Compound & Space group & Case & Functional & Remark & Result \\
\hline
Ti$_5$InBi$_2$ & C2/c & neutral Bi-site vacancy ($\mathrm{V_{Bi}}$), calculated in a cell of 32 atoms & rMS-RPBEl & - & density of states within about 0.4 eV of the Fermi level 1.023 states/eV per atom \\
Pd$_5$Au$_6$ & C2/m & Pt substituting for Pd ($\mathrm{Pt_{Pd}}$) (next to 6 Au and 6 Pd), 1 of 15 replaced & DFT-HSE06 & - & density of states within about 0.4 eV of the Fermi level 0.404 states/eV per atom \\
Ca$_2$Zn$_2$In & P4/mbm & - & DFT-HSE06 & - & density of states within about 0.4 eV of the Fermi level 0.480 states/eV per atom \\
Ta3NbW4 & Pmmm & Ti substituting for Nb, 1 in 4 & MS-B86bl & - & density of states within about 0.4 eV of the Fermi level 0.793 states/eV per atom \\
Ag$_5$Al$_6$ & C2/m & Ge substituting for Al ($\mathrm{Ge_{Al}}$) (next to 2 Ag and 10 Al), 1 of 18 replaced & HISS+SOC & - & density of states within about 0.4 eV of the Fermi level 0.240 states/eV per atom \\
In$_5$SnSe$_6$ & P$\bar{1}$ & closely spaced impurity pair & DFT-PBEsol & - & density of states within about 0.4 eV of the Fermi level 0.114 states/eV per atom \\
CaCu$_2$Sb$_2$O$_4$Se$_2$ & I4/mmm & - & r2SCAN+D3(BJ) & - & density of states within about 0.4 eV of the Fermi level 0.343 states/eV per atom \\
W$_2$FeB$_2$ & P4/mbm & - & MS-PBEl & - & density of states within about 0.4 eV of the Fermi level 0.407 states/eV per atom; spin polarisation near the Fermi level -12.60 %; largest spin moment on one atom 1.723 μB \\
PdNi$_2$Ag$_3$In$_9$ & P3m1 & Mg substituting for Ag ($\mathrm{Mg_{Ag}}$) (site 3 of 3), 1 of 9 replaced & DFT-r2SCAN & - & density of states within about 0.4 eV of the Fermi level 0.303 states/eV per atom \\
V2PdAg & C2/m & - & DFT-HSE06 & - & density of states within about 0.4 eV of the Fermi level 0.665 states/eV per atom \\
TaMoC2 & P-3m1 & - & DFT-HSE06 & - & density of states within about 0.4 eV of the Fermi level 0.441 states/eV per atom \\
AgCuAl$_6$ & Fm$\bar{3}$m & neutral O interstitial defect ($\mathrm{O_{i}}$), calculated in a cell of 32 atoms & WC & - & density of states within about 0.4 eV of the Fermi level 0.352 states/eV per atom \\
LaAu$_2$AgAl$_2$ & P$\bar{3}$m1 & neutral C interstitial defect ($\mathrm{C_{i}}$), calculated in a cell of 24 atoms & DFT-r2SCAN & - & density of states within about 0.4 eV of the Fermi level 0.385 states/eV per atom \\
Y$_2$Cu$_2$Te & P$\bar{6}$m2 & Mn substituting for Cu ($\mathrm{Mn_{Cu}}$) (site 2 of 2), Mn doping level: 12.5% & DFT-PBEsol & - & density of states within about 0.4 eV of the Fermi level 0.713 states/eV per atom; spin polarisation near the Fermi level -15.17 %; largest spin moment on one atom 2.729 μB \\
V$_3$Mn$_4$Si & R$\bar{3}$m & Sn substituting for Si ($\mathrm{Sn_{Si}}$), 1 of 4 replaced & DFT-r2SCAN & doubtful & density of states within about 0.4 eV of the Fermi level 0.467 states/eV per atom; spin polarisation near the Fermi level -56.14 %; net spin moment of the cell 4.095 μB; largest spin moment on one atom 1.537 μB \\
Mg$_2$RhSi & P6$_3$/mmc & - & r2SCAN+D3(BJ)-ATM & doubtful & density of states within about 0.4 eV of the Fermi level 0.203 states/eV per atom \\